Q: What does CCSD(T)//ωB97X-D3(BJ) give for gaseous InMe2I (name: iododimethylindium) (remark: not checked against measurements; probably a little low, as the bonds to iodine come out too short)?
A: The anion vertical detachment energy is 1.81 eV.

Task: estimate the r2SCAN-D4//ωB97X-D3(BJ) result for gaseous AlCl3(PMe3) (name: trichloro(trimethylphosphine)aluminium) (remark: not checked against measurements; the ion is at best metastable).
Answer: anion vertical detachment energy (the anion is in loosely held pieces) 2.91 eV

Q: What does ωB97M-V//ωB97X-D3(BJ) give for gaseous SiF3(OEt) (name: ethoxytrifluorosilane) (remark: not checked against measurements; the ion is at best metastable)?
A: The anion vertical detachment energy is 1.65 eV.

Q: What does B2GP-PLYP-D3(BJ)//ωB97X-D3(BJ) give for gaseous Zr(MeCp) (name: (methylcyclopentadienyl)zirconium) (remark: not checked against measurements; an electronic state is unsure)?
A: The anion vertical detachment energy is 0.79 eV.

Q: What does B2GP-PLYP-D3(BJ)//ωB97X-D3(BJ) give for gaseous SeI3 (name: selenium triiodide) (remark: not checked against measurements; an electronic state is unsure; probably a little low, as the bonds to iodine come out too short)?
A: The anion vertical detachment energy is 4.37 eV.

Q: What does ωB97M-V//ωB97X-D3(BJ) give for gaseous Ru(CO)(PH3) (name: carbonyl(phosphine)ruthenium) (remark: not checked against measurements; unsure, as CCSD(T) disagrees)?
A: The anion vertical detachment energy is 1.09 eV.

Task: estimate the r2SCAN-D4//ωB97X-D3(BJ) result for gaseous CF3CH=CF2 (name: 1,1,3,3,3-pentafluoropropene) (remark: not checked against measurements).
Answer: anion vertical detachment energy 1.66 eV

Task: estimate the B2GP-PLYP-D3(BJ)//ωB97X-D3(BJ) result for gaseous C2F3Cl (name: chlorotrifluoroethylene) (remark: not checked against measurements).
Answer: anion vertical detachment energy 3.03 eV

Q: What does PBE0-D3(BJ)//ωB97X-D3(BJ) give for gaseous PdCp (name: (cyclopentadienyl)palladium) (remark: not checked against measurements)?
A: The anion vertical detachment energy (the anion is rearranged) is 1.58 eV.

Q: What does ωB97M-V//ωB97X-D3(BJ) give for gaseous HfCpH (name: (cyclopentadienyl)hydridohafnium) (remark: not checked against measurements; spin-contaminated)?
A: The anion vertical detachment energy is 0.30 eV.

Q: What does r2SCAN-D4//ωB97X-D3(BJ) give for gaseous HfF4(thf) (name: tetrafluoro(tetrahydrofuran)hafnium) (remark: not checked against measurements; the ion is at best metastable)?
A: The anion vertical detachment energy is 1.76 eV.

Task: estimate the r2SCAN-D4//ωB97X-D3(BJ) result for gaseous MoCp(NO) (name: (cyclopentadienyl)(nitrosyl)molybdenum) (remark: not checked against measurements).
Answer: anion vertical detachment energy 1.71 eV

Q: What does PBE0-D3(BJ)//ωB97X-D3(BJ) give for gaseous Nb(OH)3 (name: trihydroxoniobium) (remark: not checked against measurements)?
A: The anion vertical detachment energy is 0.61 eV.

Q: What does B2GP-PLYP-D3(BJ)//ωB97X-D3(BJ) give for gaseous Ru(Me-amd)2 (name: bis(N,N'-dimethylacetamidinato)ruthenium) (remark: not checked against measurements; spin-contaminated; an electronic state is unsure; more diffuse functions might bind the anion more)?
A: The anion vertical detachment energy is -0.41 eV.

Q: What does B2GP-PLYP-D3(BJ)//ωB97X-D3(BJ) give for gaseous Zr(SH)2 (name: bis(sulfanyl)zirconium) (remark: not checked against measurements)?
A: The anion vertical detachment energy is 1.52 eV.

Q: What does B2GP-PLYP-D3(BJ)//ωB97X-D3(BJ) give for gaseous As(NH2) (name: amidoarsenic) (remark: not checked against measurements)?
A: The anion vertical detachment energy is 0.67 eV.

Task: estimate the ωB97M-V//ωB97X-D3(BJ) result for gaseous ZrMe (name: methylzirconium) (remark: not checked against measurements).
Answer: anion vertical detachment energy 0.69 eV

Q: What does CCSD(T)//ωB97X-D3(BJ) give for gaseous Ru(CO)(PF3) (name: carbonyl(trifluorophosphine)ruthenium) (remark: not checked against measurements)?
A: The anion vertical detachment energy is 2.53 eV.

Q: What does B2GP-PLYP-D3(BJ)//ωB97X-D3(BJ) give for gaseous SiHCl3 (name: trichlorosilane (TCS)) (remark: not checked against measurements)?
A: The anion vertical detachment energy is 2.64 eV.

Q: What does B2GP-PLYP-D3(BJ)//ωB97X-D3(BJ) give for gaseous Mo(EtCp)(NO) (name: (ethylcyclopentadienyl)(nitrosyl)molybdenum) (remark: not checked against measurements; spin-contaminated)?
A: The anion vertical detachment energy is 1.58 eV.

Q: What does B2GP-PLYP-D3(BJ)//ωB97X-D3(BJ) give for gaseous HfI(NMe2) (name: (dimethylamido)iodohafnium) (remark: not checked against measurements; spin-contaminated; probably a little low, as the bonds to iodine come out too short)?
A: The anion vertical detachment energy is 0.94 eV.

Q: What does B2GP-PLYP-D3(BJ)//ωB97X-D3(BJ) give for gaseous Mo(EtCp)(CO)2 (name: dicarbonyl(ethylcyclopentadienyl)molybdenum) (remark: not checked against measurements; spin-contaminated)?
A: The anion vertical detachment energy is 2.17 eV.

Q: What does CCSD(T)//ωB97X-D3(BJ) give for gaseous RuOI2 (name: diiodooxoruthenium) (remark: not checked against measurements; probably a little low, as the bonds to iodine come out too short)?
A: The anion vertical detachment energy is 3.12 eV.

Q: What does ωB97M-V//ωB97X-D3(BJ) give for gaseous Mo(tBu)Cl5 (name: (tert-butyl)pentachloromolybdenum) (remark: not checked against measurements; spin-contaminated; lacks the spin-orbit correction)?
A: The anion vertical detachment energy (the anion is rearranged) is 2.70 eV.